Computed values

RuPtAl2 [P4/mmm], (111) surface by DFT-r2SCAN (remark: on (111), nearest to Ru) => adsorption energy ΔE_ads of H₂ dissociated into neighboring fragments, calculated with r2SCAN -1.39 eV
AlMg₃Ca₃Si₂(11-21) surface [No. 189] by DFT-r2SCAN (remark: on the CaSi side of (11−21), nearest to Mg and Si) => adsorption energy ΔE_ads of H₂ dissociated into neighboring fragments, calculated with r2SCAN -1.26 eV
AlTi₂Si₃(001) surface [No. 38] by DFT-r2SCAN (remark: on the first side of (001), nearest to Si) => adsorption energy ΔE_ads of H₂ dissociated into neighboring fragments, calculated with r2SCAN 0.41 eV
Cu₄La₃Ge₄(107) surface [No. 71] by DFT-r2SCAN (remark: on (107), nearest to Cu and Ge) => adsorption energy ΔE_ads of H₂ dissociated into neighboring fragments, calculated with r2SCAN -1.01 eV
tantalum disilicide (TaSi₂) [No. 139], (101) face by DFT-r2SCAN (remark: on (101), nearest to Si and Ta) => adsorption energy ΔE_ads of H₂ dissociated into neighboring fragments, calculated with r2SCAN -0.98 eV